Within r2SCAN+rVV10, monoclinic Ra3Si4P6 in P21/m is found to have a Si–P nearest-neighbor distance of 2.24 Å and a Ra–P nearest-neighbor distance of 3.25 Å.
rhombohedral Li4Y3US8 in R-3m was studied in r²SCAN, where its calculated band gap including spin-orbit coupling equals 0.00 eV.